First-principles data

V_O near the Al2O3/Al0.25Ga0.75N(0001) interface, 0.8 Å into the amorphous Al2O3 from interface 1, the Ga face, (0001), of Al0.25Ga0.75N against Al2O3, at a site bonded to 2 Al + 1 Ga / TASK (remark: one site in one model; a nearby site is lower; a lower state of another sort isn't counted; a lower structure may be missing; the same calculation in HSE06 missed its lab check) / +2/0 CTL relative to the Al0.25Ga0.75N VBM: 1.86 eV
N vacancy near the Si3N4/polar-Al0.25Ga0.75N interfaces, 1.8 Å into the amorphous Si3N4 from interface 2, the N face, (000-1), of Al0.25Ga0.75N against Si3N4, at a site bonded to 3 Si / r²SCAN (remark: one site in one model; the glass itself may hold the carrier; the same calculation in HSE06 missed its lab check) / +1/-1 CTL relative to the Al0.25Ga0.75N VBM: 1.98 eV